1. (2×2)-O_fcc/Ir(111) at θ_O = 0.25, surface Ir atom (bonded to 9 Ir, and to F of the adsorbate; 1.3 Å below the adsorbate-free surface's top heavy atom) beside intact adsorbed hexafluorobutadiene, coverage 0.98 per nm²: RPBE ΔSCF on r2SCAN+rVV10 geometries (remark: its lab check passed, but had no case like this; at best metastable, as a reacted form is lower; a bond of the surface opens) Ir 4f7/2 core-level binding energy relative to E$_F$ (calibrated against one experimental peak) 60.56 eV, Ir 4f7/2 binding energy shift relative to the substrate peak -0.25 eV